Calculated properties

HSE06 on r²SCAN geometries run on a-InGaZnO4 at a low density of 5.53 g/cm³, Ga atom (bonded to 4 O at 1.83 to 1.90 Å) (the 3rd highest in coupling of 4 such), melt-quench model no. 2, without defects (remark: such values missed their lab check; a learned potential made the glass) finished: ⁷¹Ga quadrupole coupling C_Q (eQV_zz/h) = 14.6 MHz